1. 4Hc-TaSe2 (P63mc), I substituting for Se (site 2 of 4), 1 in 24: DFT (LDA) density of states within about 0.4 eV of the Fermi level 0.665 states/eV per atom